At the r²SCAN+rVV10 level, lone aluminum atom on a free-standing one-layer 1T-SnS2 membrane with two S vacancies, one in each face and as near each other as possible (at the preferred binding site) (remark: a lower state that displaces an atom of the sheet isn't counted) shows a d⊥ from the sheet mid-plane of 1.15 Å.

According to r²SCAN+rVV10, individual Nb atom on a free-standing 1H-MoTe2 membrane with a single-atom Mo vacancy (at its landing site) (remark: this method missed its lab check) has a d⊥ from the sheet mid-plane of 2.95 Å.